DFT results

According to DFT (r2SCAN), the (110) surface of NiTaO4 (space group I41md) (4.6 Å film) has an electron affinity of 6.5 eV.

At the HISS level, v(Pt)^× (next to 2 S and 4 Se) in a sheet of Pt2SSe3 (24-atom supercell) shows an electron affinity of 4.8 eV.

According to AM05, a (001)-oriented surface of AgCl3Na2 (space group I4/mmm) (8.3 Å slab) has an electron affinity of 2.3 eV.

At the r2SCAN+D3(BJ)-ATM+SOC level, a (110)-oriented surface of AuBa2P (space group Fm-3m) (11.0 Å slab) shows an electron affinity of 2.2 eV.

At the DFT-PBEsol level, a (010)-oriented surface of AgCs2S4V (space group Fddd) (10.5 Å slab) shows an electron affinity of 3.8 eV.

According to vdW-DF-C09, the (010) surface of HgZnS2 (space group Pmc21) (6.9 Å film) has an electron affinity of 4.1 eV.

At the MS-B86bl level, the (001) surface of Ca3CrN3 (space group Cmcm) (12.5 Å film) shows an electron affinity of 2.6 eV.

At the DFT-PBEsol level, a (11-20)-oriented surface of AlBNP (space group P3m1) (6.3 Å slab) shows an electron affinity of 3.5 eV.

According to hybrid DFT (HSE06), a (10-10)-oriented surface of CdCl6Rb2Sn (space group R-3) (4.4 Å slab) has an electron affinity of 2.1 eV.

At the GAM level, the (110) surface of Cu2SiO3 (space group Cmc21) (14.0 Å film) shows an electron affinity of 4.7 eV.

According to hybrid DFT (HSE06), a (010)-oriented surface of AgAs3Sn2 (space group Cc) (12.8 Å slab) has an electron affinity of 4.5 eV.

At the r2SCAN+rVV10 level, a (001)-oriented surface of GaKSe2 (space group C2/c) (16.1 Å slab) shows an electron affinity of 2.7 eV.

At the DFT (r2SCAN) level, a (10-10)-oriented surface of Ge2SiSn (space group P-3m1) (7.1-Å-thick slab passivated with hydrogen) shows an electron affinity of 3.7 eV.

At the r2SCAN+D3(BJ) level, a 2D sheet of Br2HLa (space group P63/mmc) (1 ML) shows an electron affinity of 3.1 eV.

According to r2SCAN+rVV10, a sheet of As2OS2 (space group P1) (1 layer) has an electron affinity of 3.7 eV.

According to optB88-vdW, a (010)-oriented surface of O2Ta (space group P21/c) (7.2 Å slab) has an electron affinity of 4.1 eV.